At the HSE06 hybrid DFT level, In₄Ag₂Au₃(112̄0) in P3m1 (d_slab = 6.7 Å) (remark: doubtful: it includes the strain energy of another functional's geometry) shows a surface energy of 0.67 J/m2.

According to TASK, Ba₅Sb₄ in P2₁/c has a computed largest E_g near the Fermi energy of 1.006 eV and a computed energy gap between occupied and unoccupied states of 1.006 eV.